{"formula": "Pm2SeO6", "sg": "P21/c", "xc": "DFT (PBEsol)", "E_g (PBEsol, f bands excluded, Hubbard-I valence) [eV]": 2.9}
{"formula": "NpGaGe2", "sg": "P4/mmm", "xc": "DFT (PBEsol)", "E_g (PBEsol, f bands excluded, Hubbard-I valence) [eV]": 0.0}